Computed values

Calculations on InCaPTe (101̄0) (P6₃mc, hexagonal) with r2SCAN+rVV10 yield an ionization potential of 4.72 eV.

Calculations on AlY₃O₆ (R3̄, rhombohedral) with r²SCAN yield an atomic volume of 13.1 Å³/atom.

Calculations on orthorhombic Ta₂Bi₂CaO₉ with HSE yield a calculated E_g of 4.28 eV.

With r²SCAN, we obtain for In₂Ba₂O₅ (130) (Pbam, orthorhombic) a γ_surf of 0.92 J/m2.